DFT results

Task: estimate the vdW-DF-C09 result for CrSb3S8 (R-3m).
Answer: total magnetic moment per atom 0.13 μB/atom

Task: estimate the r2SCAN result for a neutral C vacancy (next to 1 Mo and 5 Zr) in Zr3MoC2N2 (P1) (32-atom cell, from the pure elements).
Answer: formation enthalpy 1.69 eV